[r2SCAN] orthorhombic FeTm₂C₄ in Ibam: nearest-neighbour C–C distance = 1.37 angstrom, minimum Fe–C interatomic distance = 1.90 angstrom, minimum Tm–C interatomic distance = 2.34 angstrom
[r2SCAN+U] orthorhombic IrCr₂BiO₈ in Cmmm: minimum Cr–O interatomic distance = 1.95 angstrom, minimum Ir–O interatomic distance = 1.95 angstrom, minimum Bi–O interatomic distance = 2.07 angstrom